{"compound": "LiNbO3-type zinc metatitanate", "space_group": "R3c, rhombohedral", "system": "Ir dopant on a Ti site (IrTi), 1 in 8", "method": "r²SCAN", "total magnetization of the cell [μ_B]": 1}
{"compound": "BiTaNa2O6", "space_group": "R3, rhombohedral", "system": "Ti dopant on a Bi site (TiBi), 1 in 4", "method": "r²SCAN", "total magnetization of the cell [μ_B]": 1, "highest spin magnetic moment among all atomic sites [μ_B]": 0.122}
{"compound": "Ge2Bi2Te5", "space_group": "R3m", "system": "In substituting for Ge (site 2 of 2), 1 in 8", "method": "LDA", "remark": "doubtful", "total magnetization of the cell [μ_B]": 0.000, "highest spin magnetic moment among all atomic sites [μ_B]": 0.000}
{"compound": "CrVO4-type indium orthophosphate", "system": "Hg dopant on an In site (HgIn), 1 in 8", "method": "r²SCAN+rVV10", "total magnetization of the cell [μ_B]": 1, "highest spin magnetic moment among all atomic sites [μ_B]": 0.204}
{"compound": "BeSnPAs", "space_group": "I212121", "system": "Nb substituting for Sn, 1 in 8", "method": "r²SCAN", "total magnetization of the cell [μ_B]": 1, "highest spin magnetic moment among all atomic sites [μ_B]": 0.613}
{"compound": "tetragonal strontium titanium trioxide", "space_group": "I4/mcm, tetragonal", "system": "As dopant on an O site (AsO) (6-fold site), 1 in 24", "method": "r²SCAN+D3(BJ)", "total magnetization of the cell [μ_B]": 1, "highest spin magnetic moment among all atomic sites [μ_B]": 0.392}
{"compound": "Mg2CuGaS4", "space_group": "I-42m", "system": "Pt substituting for Cu, 1 in 5", "method": "r²SCAN+D3(BJ)", "total magnetization of the cell [μ_B]": 1, "highest spin magnetic moment among all atomic sites [μ_B]": 0.490}
{"compound": "Sr2SnO4 (distrontium stannate)", "space_group": "P42/ncm, tetragonal", "system": "vanadium dopant on a Sn site, 1 in 4", "method": "r²SCAN", "total magnetization of the cell [μ_B]": 1, "highest spin magnetic moment among all atomic sites [μ_B]": 0.850}
{"compound": "Cu2InAlSSe3", "space_group": "P1", "system": "neutral Cu-on-Al antisite, 40-atom cell", "method": "optPBE-vdW", "remark": "doubtful", "total magnetization of the cell [μ_B]": 0.239, "highest spin magnetic moment among all atomic sites [μ_B]": 0.029}
{"compound": "Ba2FeNbO6 (barium ferroniobate)", "space_group": "Fm-3m, cubic", "system": "S dopant on an O site (SO), 1 in 24", "method": "r²SCAN+rVV10", "remark": "not the ground state", "total magnetization of the cell [μ_B]": 20, "highest spin magnetic moment among all atomic sites [μ_B]": 3.996}
{"compound": "Ga5InP6", "space_group": "Pmm2, orthorhombic", "system": "neutral P vacancy (VP) (site 1 of 4), 24-atom cell", "method": "r²SCAN+D3(BJ)", "remark": "doubtful: the moment doesn't fit the electron count, so bands are partly filled on this k-mesh", "total magnetization of the cell [μ_B]": 0.889, "highest spin magnetic moment among all atomic sites [μ_B]": 0.101}
{"compound": "stannite ZnCu2SiTe4", "system": "Fe dopant on a Si site (FeSi), 1 in 4", "method": "r²SCAN+rVV10", "total magnetization of the cell [μ_B]": 4, "highest spin magnetic moment among all atomic sites [μ_B]": 3.491}
{"compound": "Ca2BiI", "space_group": "R-3m", "system": "neutral I vacancy, 28-atom cell", "method": "r²SCAN", "total magnetization of the cell [μ_B]": 1, "highest spin magnetic moment among all atomic sites [μ_B]": 0.015}
{"compound": "tetragonal yttrium oxide chloride", "space_group": "P4/nmm, tetragonal", "system": "N dopant on an O site (NO), 1 in 8", "method": "AM05", "total magnetization of the cell [μ_B]": 0.998, "highest spin magnetic moment among all atomic sites [μ_B]": 0.488}
{"compound": "Ni3Y", "space_group": "C2/m, monoclinic", "system": "Lu dopant on an Y site (LuY) (16-fold site), 1 in 9", "method": "r²SCAN", "remark": "doubtful: two programs disagree under PBEsol", "total magnetization of the cell [μ_B]": 5.835}
{"compound": "ZnGeSn2O6", "space_group": "R3, rhombohedral", "system": "Cu dopant on a Zn site (CuZn), 1 in 4", "method": "r²SCAN", "total magnetization of the cell [μ_B]": 1, "highest spin magnetic moment among all atomic sites [μ_B]": 0.241}
{"compound": "VMo3S5Se3", "space_group": "Pm, monoclinic", "system": "neutral vanadium-on-Se antisite defect (site 2 of 3), 24-atom cell", "method": "HSE06+D3(BJ)", "remark": "doubtful", "total magnetization of the cell [μ_B]": 1, "highest spin magnetic moment among all atomic sites [μ_B]": 2.289}
{"compound": "Zn4BeTe5", "space_group": "R3m, rhombohedral", "system": "Bi dopant on a Zn site (BiZn) (site 3 of 4), 1 in 16", "method": "PBEsol+D3(BJ)", "remark": "doubtful: the moment doesn't fit the electron count, so bands are partly filled on this k-mesh", "total magnetization of the cell [μ_B]": 0.633, "highest spin magnetic moment among all atomic sites [μ_B]": 0.131}
{"compound": "delafossite AgInO2", "space_group": "R-3m", "system": "Te substituting for Ag, 14.3% Te", "method": "HSE", "total magnetization of the cell [μ_B]": 1, "highest spin magnetic moment among all atomic sites [μ_B]": 0.199}
{"compound": "AuK4Cl3", "space_group": "Pm-3m, cubic", "system": "Te dopant on a Cl site (TeCl), 1 in 12", "method": "TASK", "total magnetization of the cell [μ_B]": 1, "highest spin magnetic moment among all atomic sites [μ_B]": 0.465}
{"compound": "AlFeLa2O6", "space_group": "R-3, rhombohedral", "system": "neutral H interstitial defect (H_i), 40-atom cell", "method": "r²SCAN", "remark": "not the ground state", "total magnetization of the cell [μ_B]": 19, "highest spin magnetic moment among all atomic sites [μ_B]": 3.988}
{"compound": "B1 indium mononitride", "system": "Fe dopant on an In site (FeIn), 1 in 16", "method": "TASK", "total magnetization of the cell [μ_B]": 5, "highest spin magnetic moment among all atomic sites [μ_B]": 4.086}
{"compound": "MgO8Cl2", "space_group": "P21/c, monoclinic", "system": "F dopant on an O site (FO) (site 4 of 4), 1 in 32", "method": "GGA-PBEsol", "total magnetization of the cell [μ_B]": 1, "highest spin magnetic moment among all atomic sites [μ_B]": 0.235}
{"compound": "lonsdaleite elemental silicon", "system": "Mn at a substitutional site (MnSi), 1 in 72", "method": "GGA-PBEsol", "total magnetization of the cell [μ_B]": 3, "highest spin magnetic moment among all atomic sites [μ_B]": 2.899}
{"compound": "Sc3CoAu2", "space_group": "P4/mmm", "system": "Zn substituting for Au, 5.56% Zn", "method": "HSE", "remark": "doubtful", "total magnetization of the cell [μ_B]": 4.472}
{"compound": "ordered MgIn1.5Ga0.5O4", "space_group": "R-3m, rhombohedral", "system": "Pb dopant on an In site (PbIn), 1 in 12", "method": "r²SCAN", "total magnetization of the cell [μ_B]": 0.926, "highest spin magnetic moment among all atomic sites [μ_B]": 0.174}
{"compound": "zinc-blende CdSe", "space_group": "F-43m", "system": "Ru substituting for Cd, 1 in 16", "method": "r²SCAN", "total magnetization of the cell [μ_B]": 2, "highest spin magnetic moment among all atomic sites [μ_B]": 1.448}
{"compound": "AlRuCrHf", "space_group": "F-43m, cubic", "system": "Ti dopant on a Cr site (TiCr), 1 in 8", "method": "GGA-PBEsol", "total magnetization of the cell [μ_B]": 22, "highest spin magnetic moment among all atomic sites [μ_B]": 2.643}
{"compound": "β-TeO3", "system": "gold replacing tellurium, 12.5% Au", "method": "PBEsol+D3(BJ)", "total magnetization of the cell [μ_B]": 0.996, "highest spin magnetic moment among all atomic sites [μ_B]": 0.095}
{"compound": "ordered Rb0.5K0.5ScS2", "space_group": "P-6m2, hexagonal", "system": "neutral S vacancy (VS) (site 2 of 2), 32-atom cell", "method": "r²SCAN", "remark": "doubtful", "total magnetization of the cell [μ_B]": 0.219, "highest spin magnetic moment among all atomic sites [μ_B]": 0.017}
{"compound": "K4Ru2OCl10", "space_group": "I4/mmm", "system": "Se substituting for Cl (1-fold site), 1 in 20", "method": "r²SCAN+D3(BJ)-ATM", "total magnetization of the cell [μ_B]": 1, "highest spin magnetic moment among all atomic sites [μ_B]": 0.896}
{"compound": "Na2SVO4F3", "space_group": "P-1, triclinic", "system": "neutral H interstitial defect (H_i), 44-atom cell", "method": "HSE", "total magnetization of the cell [μ_B]": 9}